Simulation summary

At the DFT-r2SCAN level, lithium nickel manganese oxide (Li3Ni4MnO8) (P1) (remark: the magnetic order is undecided) shows a largest atomic magnetic moment of 2.52 Bohr magnetons and a ferromagnetic stabilization energy relative to the lowest competing magnetic order of -58 meV per magnetic atom.
According to r2SCAN+rVV10, Bi4O5Se (P2/c) has an E_hull (compound itself excluded from the hull) of 32 meV per atom.